SrBiSbO6 (P-31c); r2SCAN; electron Fröhlich parameter α_e: 2.02; conduction-band polaron binding energy: 109 meV; e⁻ polaron eff. mass: 0.72 m_0; hole polaron coupling constant (Froehlich alpha): 5.93; mean polar LO phonon energy: 53 meV
tetragonal Al2 O6 W1 (P4₂/mnm); r2SCAN; electron Fröhlich parameter α_e: 2.23; conduction-band polaron binding energy: 217 meV; e⁻ polaron eff. mass: 1.7 m_0; hole polaron coupling constant (Froehlich alpha): 2.69; hole polaron stabilization energy: 265 meV; polaron effective mass m_p* (holes): 2.9 m_0